First-principles data

monoclinic Mn5B2 (#15), +2% uniaxial strain along [010]; r2SCAN meta-GGA; near-Fermi-level density of states (DOS, window half-width ≈ 0.4 eV) 0.559 states/eV per atom; spin polarization near the Fermi level -28.88 %; largest on-site spin moment 3.308 μ_B; strain energy Es 4.749 meV per atom; tension-positive uniaxial stress 4.784 GPa
CaCu3O4 (Pm-3n); BEEF-vdW; near-Fermi-level density of states (DOS, window half-width ≈ 0.4 eV) 0.406 states/eV per atom